DFT (r2SCAN) run on B at the Σ5 (210)[001] symmetric tilt grain boundary in fcc Rh, interstitial, 3.1 solute atoms per nm² finished: min. B-Rh interatomic distance, d_min = 2.05 Å, QTAIM (Bader) atomic charge of the B solute = 0.24 e, grain boundary expansion relative to the clean boundary, measured along the boundary normal = 0.17 Å